MoO₃ (amorphous, OH: 4.1 nm⁻², Mo native oxide model) vs SiO₂ (amorphous, OH: 4.1 nm⁻²), initial uptake of bis(acetylacetonato)dicarbonylruthenium with no inhibitor, precursor partial pressure 10 Pa | transition-state theory on optB88-vdW//r2SCAN+rVV10 (no better than guessing on published processes) (remark: r2SCAN+rVV10 missed its lab check on sticking probabilities; first steps on ideal surfaces, not a film's selectivity; one patch of a glass that a learned potential made; the slab has a lower form; this approach missed its lab check on selectivity; uptake on SiO2 is rough; uptake on oxidised Mo is rough) | log10 of the uptake rate on oxidised Mo over that on SiO2 (250 °C) 6.7 | log10 of the uptake rate on oxidised Mo over that on SiO2 (350 °C) 4.8